formula	symmetry	system	functional	remark	isotropic ²⁹Si hyperfine parameter A_iso [MHz]	anisotropic ²⁹Si hyperfine constant b (A∥ = a + 2b) [MHz]
silicon	-	Cr interstitial defect neighboring substitutional Au, charge +1, spin 1, about C3v symmetry, nucleus: Si with 4 Si at 2.36 Å, 6.1 Å from the atom with the most spin, mean of 6 alike	DFT-HSE06	may be spin-contaminated; the isotropic part lacks core polarization	7.98	1.74
4H-SiC	P63mc	Al on Si's site next to vanadium (V, which isn't a vacancy) on Si's site, 4H polytype, charge -1, spin 1/2, on the hexagonal site of Si and the quasi-cubic site of Si, about Cs symmetry, nucleus: Si with 4 C at 1.85 to 1.90 Å, 3.11 Å from the atom with the most spin, mean of 2 alike	r²SCAN on HSE06 geometries	the isotropic part lacks core polarization	-28.5	-1.80